Compound; Symmetry; System; Functional; Remark; Result
MnFe2Ga; Fm-3m, No. 225; (110)-oriented surface, d_slab = 4.0 Å; PBEsol+SOC; not the ground state; magnitude of the largest atomic orbital magnetic moment 0.046 μ_B
Pt2Se3Te; P2/m, No. 10; freestanding sheet, thickness 1 layer; rVV10; -; conduction band minimum below the vacuum level 4.96 eV
TiGa; I41/amd; (001) surface, 14.4 Å film; SCAN+rVV10; -; workfunction 3.78 eV
Ag2HgSiS3Te; Cm; -; HSE06; -; minimum atomic pair distance r_min 2.130 angstrom
CuInHfSe4; Imma, No. 74; Zn_{Cu} center, 1 in every 4 substituted; HSE06; doubtful: it includes the strain energy of another functional's geometry; substitution energy E_sub -0.13 eV
rhombohedral perovskite LaNiO3; -; vanadium substituting for nickel, 12.5% V doping; HSE06; -; "net spin magnetic moment per cell 9 μ_B; largest atomic spin magnetic moment 1.683 μ_B"
Sr4In2Ga; R-3m; (10-11) surface, 14.3 Å film; r2SCAN+D4; -; workfunction 2.83 eV
NbPt2; I4/mmm, No. 139; (110)-oriented surface, d_slab = 11.9 Å; r2SCAN+rVV10+SOC; doubtful: it includes the strain energy of another functional's geometry; γ_surf 2.16 J/m^2